Computed values

With r2SCAN, we obtain for Ca3CrO4 in Pmmm, No. 47 a cell volume per atom of 13.1 Å3/atom.
Calculations on Ba2PtHfO6 in P63/mmc, No. 194 with r2SCAN yield a theoretical density of 8.63 g/cm^3 and an E_coh per atom of 6.03 eV atom⁻¹.
Calculations on SrLaCuN2 in Cmce, No. 64 with r2SCAN yield a theoretical density of 5.89 g/cm^3, an energy relative to competing phases of -20 meV atom⁻¹ and an E_coh per atom of 4.80 eV atom⁻¹.
Calculations on Ta4Pt5Ge5 in I-4, No. 82 with r2SCAN yield a theoretical density of 12.69 g/cm^3, an energy relative to competing phases of -3 meV atom⁻¹ and an E_coh per atom of 6.19 eV atom⁻¹.
With r2SCAN+rVV10, we obtain for Mn5PtAs2 in Amm2, No. 38 a theoretical density of 8.27 g/cm^3, an energy relative to competing phases of 59 meV atom⁻¹, an E_coh per atom of 4.11 eV atom⁻¹ and a D(EF) of 0.41 per eV per atom.
With r2SCAN+rVV10, we obtain for IrSbTe4 in P1, No. 1 a theoretical density of 8.06 g/cm^3, an energy relative to competing phases of 51 meV atom⁻¹, an E_coh per atom of 3.60 eV atom⁻¹ and a D(EF) of 0.05 per eV per atom.
With r2SCAN+U, we obtain for CuCoInO4 in P21/c a heat of formation of -1.30 eV atom⁻¹.
Calculations on CuCrTiO4 in P21, No. 4 with r2SCAN+U yield a cell volume per atom of 10.4 Å3/atom.
With r2SCAN, we obtain for TcFe2P in I-4 a net magnetization of 1.10 μ_B/atom.
Calculations on the (110) surface of Mn3Cu2 in I4/mmm with r2SCAN yield an E_surf of 1.61 J m-2.
With r2SCAN, we obtain for LaCoHf2N4 in Immm, No. 71 a theoretical VBM–CBM gap of 0.00 eV.
With r2SCAN+U, we obtain for Ag2HfVO5 in Pna21, No. 33 a theoretical density of 6.38 g/cm^3 and an energy relative to competing phases of 111 meV atom⁻¹.